Calculated properties

Within r²SCAN, interstitial F diffusion in vanadium mononitride in P-6m2 (on the way F takes a site of N and pushes that atom out, at the highest saddle for diffusion in three dimensions, F next to 3 V and 2 N, host N displaced off the lattice sites) is found to have a net Bader charge of fluorine of -0.74 e and a Bader atomic volume of fluorine of 7.0 Å^3.

α-quartz SiO2(0001) with 9.7 F per nm², after adsorption of 0.7 HF per nm² (1.44 nm² cell) was studied in RPBE//r2SCAN+rVV10 (remark: a rebuilt layer, which a real surface needn't reach), where its vacuum-level shift ΔE_vac from the unmodified surface, with the slab-interior potential as reference equals -0.04 eV.

Within r2SCAN+rVV10//rev-vdW-DF2, atomic I adsorbed on Ni/Si-terminated NiSi(111) precovered with 1.3 iPr-amd per nm² (1.54 nm² cell, iPr-amd: N,N'-diisopropylacetamidinate) (remark: the same calculation in rev-vdW-DF2 missed its lab check on clean surfaces; the layer rearranges into a higher form than its reference, and a lower one may exist; the clean surface's cell may differ in width) is found to have a coverage-induced change in adsorption energy from the clean surface (positive if weaker) of 0.17 eV.

gaseous PbH2 (name: lead dihydride) was studied in binary-encounter-Bethe (BEB) theory on G0W0 levels//ωB97X-D3(BJ) (remark: this method missed its lab check; too low, as an outer core shell is left out), where its peak electron-impact total ionization cross section (TICS) equals 6.03 Å².

Within LAK on r2SCAN geometries, 3C-SiC (F-43m) with Pb on 6.25% of the C sites (3.0×10²¹ cm⁻³) (periodic array of neutral dopants, at the undoped r2SCAN lattice, no spin-orbit coupling) (remark: not checked against measurements; the doped cell is a semimetal; the valence band edge is ill-defined) is found to have a theoretical mean position of the Pb p gap level above E_VBM of 0.94 eV, a theoretical Pb p gap-state band bottom, measured from the valence-band maximum of 0.49 eV, a theoretical top of the Pb p level in the gap, above the valence band edge of 1.40 eV, a degree of filling of the lead p level in the forbidden gap of 100 % and a share on Pb of the Pb p level in the gap of 33 %.

A surface Hf atom (bonded to 6 O, and to O of the adsorbate; 4.0 Å below the adsorbate-free surface's top heavy atom) beside intact adsorbed acetylacetone (enol) on amorphous HfO2 with a surface fluorine density of 6.7 nm⁻² (coverage 0.84 per nm²) was studied in r2SCAN on r2SCAN+rVV10 geometries (remark: one small patch, and a learned potential made the glass; the surface is metastable, as it has a lower form), where its Q_Bader of Hf (ground state) equals 2.60 e and its Bader charge of Hf with the core hole (hole charge included) equals 2.75 e.

An O atom (bonded to 2 In and 2 Zn; 3.43 Å from the defect) at interstitial H (charge +1; as a hydroxyl; nearest metals Zn at 2.3 Å, In at 2.5 Å, In at 2.6 Å, In at 2.8 Å and In at 2.9 Å) in a-InZnO (In:Zn = 1:2) was studied in HSE06 on r2SCAN geometries (remark: such values missed their lab check; a learned potential made the glass), where its ¹⁷O quadrupole coupling C_Q (eQV_zz/h) equals -2.29 MHz.

C on O's site with added H near the interface of amorphous Al2O3 on β-Ga2O3(-201) (0.8 Å into the β-Ga2O3 from interface 1) was studied in HISS (remark: one site in one model; includes a wider rearrangement of the stack; the passivant doesn't stay bonded at the defect; not checked against measurements), where its H binding energy at fixed charge state q = +4 (free-atom reference, positive = bound) equals 1.49 eV, its H binding energy at fixed charge state q = +3 (free-atom reference, positive = bound) equals 3.54 eV and its H binding energy at fixed charge state q = +2 (free-atom reference, positive = bound) equals 2.58 eV.

Within r2SCAN ΔSCF, a Hf atom (bonded to 6 O at 2.00 to 2.36 Å and 1 N at 2.64 Å; 2.5 Å from the defect's centre; 2.8 Å into the monoclinic HfO2(010) from the electrode's outer plane) at an O vacancy (4.4 Å into the monoclinic HfO2(010) from the electrode's outer plane) in a stack of m-phase HfO2(010) film between TiN(001) contacts (remark: atoms' shifts narrowly missed their lab check; one small model of the interface; the stack has a lower, rebuilt form; without the defect, a final state screened by an electron from the metal, up to 1 eV under the poorly screened one; the frozen core made Hf's shifts 21% too large in test molecules) is found to have a Hf 4f CLS vs. the same atom with the defect absent of -0.41 eV.

Within harmonic transition-state theory on r2SCAN+rVV10//rev-vdW-DF2, the loss of one F atom from adsorbed PFO to the Rh(100) surface, leaving PO* and F* (remark: the same calculation in rev-vdW-DF2 missed its lab check on barriers) is found to have a log10 of the forward rate constant in s⁻¹ at 200 °C of 1.3, a log10 of the forward rate constant in s⁻¹ at 300 °C of 3.4, a log10 of the forward rate constant in s⁻¹ at 400 °C of 4.9 and a log10(k_rev/s⁻¹) at 300 °C, per site at unit coverages of 2.7.

Within ωB97M-V/C-PCM//B3LYP-D4, Si cluster model SiH(SiH3)2-H undergoing Si-H oxidation by aqueous HO2⁻ (no further explicit waters, etchant at 1 mol/L, multistep oxidation) (remark: this method missed its lab check; in ωB97M-V/SMD it lies below a neighboring minimum, so is no barrier from that side; with so few waters the separated reactants lie too high, so the etchant seems too reactive) is found to have a Gibbs free energy of the first transition state (Si-O bond formation) relative to the separated reactants at 25 °C of 7.6 kJ/mol.

An O atom (bonded to 2 Ga and 1 Zn; 3.32 Å from the defect) at an O vacancy (charge 0; the missing O was bonded to 2 Ga and 1 Zn; nearest metals Zn at 1.3 Å, Ga at 1.6 Å, Ga at 2.8 Å, Ga at 3.2 Å and Ga at 3.5 Å) in a-GaZnO (Ga:Zn = 2:1) was studied in r²SCAN (remark: not checked against measurements; a learned potential made the glass; includes a lasting rearrangement of the glass; with the core hole its sign may differ), where its O 1s BE shift (initial state only) vs. mean O BE of the defect-free film equals 0.08 eV and its initial-state chemical shift of the O 1s XPS binding energy from the same atom's defect-free value equals 0.01 eV.

Within RPBE on rescaled r2SCAN geometries, interstitial B in ruthenium(IV) oxide in P4_2/mnm (most stable site, B next to 4 O, B taken from B2H6 with release of H2) (remark: not checked against measurements; run without spin, though r2SCAN would give the crystal moments) is found to have an E_sol (no ZPE) of -1.54 eV and an energy of solution corrected for zero-point vibrations using r2SCAN frequencies of -1.82 eV.

The complex formed by a La atom occupying a Zr lattice site and a Ta atom occupying a Hf lattice site in ordered Hf0.5Zr0.5O2 in Pc (an ordered alloy, in its lowest form at each charge) was studied in DD-r2SCAN (remark: the supercell may bias an open shell's anisotropy; not checked against measurements), where its dE_f/dε_∥ ((001) biaxial strain, tension positive, charge state -1, E_F = E_VBM) equals -229 meV/% and its dE_f/dε (uniaxial stress ∥ [100], tensile ε > 0, q = -1, E_F = E_VBM) equals -28 meV/%.

HfBr* on Hf/N-terminated HfN(100) was studied in rev-vdW-DF2, where its net QTAIM charge on the adsorbate equals -0.08 e, its work-function difference between the surface with and without the adsorbate, one adsorbate per 1.03 nm² equals 0.41 eV and its highest harmonic wavenumber of the adsorbate equals 177 cm^-1.

Interstitial N in Zn2SnO4 in P4122 was studied in r2SCAN with HSE06 band edges (remark: a lower state may be missing; an unsure finite-size correction; the host's gap may be too narrow), where its (3+/2+) CTL above the VBM equals 0.93 eV and its (3+/2+) CTL below the CBM equals 2.34 eV.